First-principles data

fcc elemental ruthenium(110), film 6.7 angstroms in thickness | DFT-PBE | mean density of states in a window of roughly ±0.2 eV centred on EF 1.159 states/eV per atom
thortveitite (Sc2Si2O7) (space group C2/m), Mg substituting for Sc, 16.7% Mg | DFT-PBEsol | lattice constant a 6.413 Å | unit cell dimension b 8.556 Å | c 4.715 Å | mean distance between the dopant and its 6 nearest neighbours 2.124 Å | atomic volume change ΔΩ/Ω0 0.048 %
AlIn2P2As (space group Cm) | DFT-HSE06 (remark: doubtful: it includes the strain energy of another functional's geometry) | alloy formation enthalpy from the Cm parent compounds In₃P₂As and Al₃P₂As 11.86 meV/atom
GeSiO₄(001) (space group P2₁), film 14.1 angstroms in thickness | DFT-r2SCAN | electron affinity (EA) 4.89 eV
ZnWO4 (space group P2/c), (001) surface, 10.0 Å film | vdW-DF | calculated band gap Eg 3.16 eV
BaAl₂B₂O₇ (space group R32), point defect V_{O}⁰ (2-fold site), 48-atom cell, chemical potentials of the pure elements | DFT-r2SCAN | defect formation energy 5.88 eV
TiSiC2 (space group P3m1), Ta substituting for Ti (site 2 of 3), 1 in 9 | SCAN (remark: doubtful: the moment doesn't fit the electron count, so bands are partly filled on this k-mesh) | total spin moment per cell 0.750 Bohr magnetons | highest spin moment of any atom 0.151 Bohr magnetons
Ga₃AlP₄ (space group P3m1), point defect V_{P}⁰ (site 3 of 4), 32-atom simulation cell | DFT-PBEsol (remark: doubtful: the moment doesn't fit the electron count, so bands are partly filled on this k-mesh) | total spin moment per cell 0.557 Bohr magnetons | highest spin moment of any atom 0.051 Bohr magnetons
BeCo2Si (space group Fm-3m), (110) surface, 7.5 Å film | DFT-PBEsol | specific surface energy 2.67 J m⁻²
NaLaOSe (space group R3m), point defect Cuᵢ⁰, 28-atom simulation cell | DFT-PBE | maximum host-atom displacement 0.411 Å
TiTa3NbC5 (space group Imm2), (010) surface, 8.9 Å film | DFT (LDA) (remark: doubtful: it includes the strain energy of another functional's geometry) | specific surface energy 2.07 J m⁻²
Ge₂SbAsTe₅ (space group P3m1), point defect Sb_{As}⁰, 36-atom cell, chemical potentials of the pure elements | revPBE (remark: doubtful: it includes the strain energy of another functional's geometry) | defect formation energy -0.17 eV
InGaAlAs₃(11-20) (space group P3m1), film 6.1 angstroms in thickness | MACE-MPA-0+D3(BJ) (machine-learned potential) | specific surface energy 0.76 J m⁻²
WSSe, sheet | AM05 (remark: doubtful) | electron affinity (EA) 4.07 eV
α-PbO2-type germanium oxide(100), film 8.8 angstroms in thickness | DFT-PBE | average nearest-neighbor distance 1.850 Å | film thickness measured between the outermost atomic centers 8.592 Å | minimum interatomic distance 1.784 Å
scheelite-type NaO₄I(001) (space group I4₁/a), film 8.5 angstroms in thickness | HSEsol | electron affinity (EA) 5.45 eV
Al₇P₃Sb₃As (space group P1) | HSE06@PBE | calculated band gap Eg 1.80 eV
TaMoSe₄ (space group P-6m2), point defect Mo_{Se}⁰ (next to 3 Ta), 24-atom cell, chemical potentials of the pure elements | DFT-PBE (remark: doubtful: it includes the strain energy of another functional's geometry) | defect formation energy 3.74 eV
InGaAlSb₃ (space group P3m1) | PET-OMat-S (machine-learned potential) | volume 32.2 Å³/atom
silver(I) perrhenate (AgReO₄) (space group I4₁/a), (001) surface, film 5.7 angstroms in thickness | SCAN | electron affinity (EA) 5.15 eV
Cd₂Hg₂SeTe₃ (space group P3m1) | DFT-PBEsol (remark: doubtful) | G_Hill 12.10 GPa | Hill Young's modulus EH 33.14 GPa | elastic constant C11 58.34 GPa | elastic constant C12 38.78 GPa | elastic constant C13 28.77 GPa | elastic constant C33 72.64 GPa
Au₄CoCuSn₂ (space group I4mm) | DFT (LDA) | mean density of states in a window of roughly ±0.4 eV centred on EF 0.619 states/eV per atom | spin polarization around the Fermi energy -40.58 % | highest spin moment of any atom 1.079 Bohr magnetons
Li₂PtOsO₆ (space group R-3), point defect V_{Pt}⁰, 40-atom simulation cell | DFT-PBEsol | mean density of states in a window of roughly ±0.4 eV centred on EF 0.324 states/eV per atom
SnPbTe₂ (space group P4/nmm), point defect Pb_{Te}⁰ (next to 5 Pb and 1 Sn), 32-atom cell, chemical potentials of the pure elements | DFT-r2SCAN (remark: doubtful: it includes the strain energy of another functional's geometry) | defect formation energy 2.16 eV
ScInZr₂N₄ (space group R3m), point defect V_{Zr}⁰ (site 2 of 2), 32-atom cell, chemical potentials of the pure elements | SevenNet-l3i5 (machine-learned potential) | defect formation energy 3.18 eV
In₂ScAlN₄ (space group Pm), point defect O_{N} (next to 3 In and 1 Sc), x_O = 12.5% | DFT-PBEsol | calculated largest spacing between adjacent energy levels near the Fermi level 0.662 eV | calculated electronic gap between occupied and empty levels 0.000 eV
InCu₇O₄ (space group C2/m), point defect In_{Cu}⁰ (site 3 of 4), 24-atom cell, chemical potentials of the pure elements | PET-MAD-S 1.6 (machine-learned potential) | defect formation energy 0.21 eV
TiGe2O6 (space group C2), (001) surface, 11.6 Å film | DFT-PBEsol | electron affinity (EA) 4.92 eV
ScPb₂TaO₆ (space group Amm2), point defect Oᵢ⁰, 30-atom cell, chemical potentials of the pure elements | DFT-PBE (remark: doubtful: it includes the strain energy of another functional's geometry) | defect formation energy 0.98 eV
tantalum(V) oxide (Ta₂O₅) (space group Cmmm), (010) surface, film 19.5 angstroms in thickness | BLYP | electron affinity (EA) 4.47 eV [lab value: Ta2O5 (phase not stated): electron affinity 3.3 eV]
AuAlC2N4 (space group C2/m), (010) surface, 7.9 Å film | DFT-PBE | average nearest-neighbor distance 1.419 Å | film thickness measured between the outermost atomic centers 7.293 Å | minimum interatomic distance 1.179 Å
Mg₃CdZn₄O₈ (space group Pm), point defect V_{Mg}⁰ (site 2 of 3), 32-atom cell, chemical potentials of the pure elements | DFT-r2SCAN (remark: doubtful: it includes the strain energy of another functional's geometry) | defect formation energy 8.73 eV